Calculated properties

Compound, Case, Functional, Remark, Result
amorphous TiO2 surface bearing 4.1 OH groups per nm², "tetrakis(dimethylamido)titanium adsorbed on a full inhibitor layer of bis(dimethylamino)dimethylsilane (bound by SiMe2(NMe2)2 + H* → SiC4H12N* + C2H7N; 2.0 per nm²), 1.46 nm² cell", transition-state theory on r²SCAN+rVV10, not checked against measurements; one patch of a glass that a learned potential made; with estimated vibrations, molecular desorption activation energy from the local Arrhenius slope at 250 °C 0.76 eV; log10(A_des / s⁻¹) for molecular desorption at 250 °C 18.8; log10 of the molecular desorption rate constant in s⁻¹ at 150 °C 9.8; log10 of the molecular desorption rate constant in s⁻¹ at 250 °C 11.5; log10 of the molecular desorption rate constant in s⁻¹ at 350 °C 12.7
formation of C2H6* and Zn* from Zn(C2H5)* and H* on Mo(110), -, RPBE//rev-vdW-DF2, this method puts whole depositions too far uphill, reaction energy for separately adsorbed reactants and products 0.08 eV
Cu-doped Σ9 (114)[1-10] symmetric tilt grain boundary of fcc Rh, one solute atom per 1.23 nm², DFT-PBEsol, only its sign in r2SCAN was checked against measurements; the fracture surfaces are metastable, "Rice-Wang ΔW_sep per solute, most favorable free-surface site on either side of the fracture (< 0 embrittling) -0.46 eV"
amorphous Si3N4 surface with 4.3 NH2 nm⁻² and 4.3 NH nm⁻², "reaction N-H* + Hf(MeCp)2Me2 → N-Hf(MeCp)2Me* + CH4 (Hf(MeCp)2Me2 = dimethylbis(methylcyclopentadienyl)hafnium) at a full inhibitor layer of acetic acid (bound by AcOH + NH2* → C2H3O2* + NH3; 4.3 per nm²), 1.16 nm² cell", HSE06-D3(BJ)//r²SCAN+rVV10, not checked against measurements; its edge-sharing tetrahedra may be unusually reactive; one patch of a glass that a learned potential made; the slab has a lower form, "TS energy relative to separated reactants 1.79 eV; transition-state energy relative to the adsorbed state 2.77 eV; TS energy on the inhibited surface relative to that on the uninhibited surface, each at its best site 1.81 eV"